DFT results

Ti_i in GaN (defect charge +1, electron spin 3/2, point symmetry close to C_3v) was studied in DD-PBE0 on HSE06 geometries (remark: the ground state is unsure), where its summed spin population Σρ(Ga) equals 0.46 electrons, its summed spin population Σρ(N) equals 0.63 electrons and its summed spin population Σρ(Ti) equals 1.91 electrons.
Ga on Zn's site next to Zn on Ga's site in InGaZnO4 (space group P2/m) (Ga and Zn ordered in rows, charge +1, spin 1/2, about C1 symmetry) was studied in r2SCAN on HSE06 geometries, where its summed spin population Σρ(Ga) equals -0.01 electrons, its summed spin population Σρ(In) equals -0.01 electrons, its summed spin population Σρ(O) equals 0.94 electrons and its summed spin population Σρ(Zn) equals 0.08 electrons.